## 2-atom platinum nucleus on the surface of monolayer MoSe<sub>2</sub>, lowest-energy non-flat-lying structure
r2SCAN+rVV10 results
r<sub>min</sub>(Pt-Pt) within the cluster: 2.36 Å
minimum distance to surface Se atoms: 2.46 Å
sum of the Bader charges of the cluster atoms: -0.22 e
total Hirshfeld spin moment of the cluster: 1.6 μB
adhesion energy relative to the free cluster frozen in its supported geometry (positive = bound): 2.17 eV

## 5-atom Pt cluster on θ-TaN(0001) terminated by one monolayer of NH in the next N positions, lowest-energy structure lying parallel to the surface
PBEsol results
remark: a lower flat form between the capping groups may have been missed; an idealized termination
r<sub>min</sub>(Pt-Pt) within the cluster: 2.41 Å
minimum distance to surface H atoms: 2.04 Å
sum of the Bader charges of the cluster atoms: -0.67 e
total Hirshfeld spin moment of the cluster: 1.4 μB
adhesion energy relative to the free cluster frozen in its supported geometry (positive = bound): 1.89 eV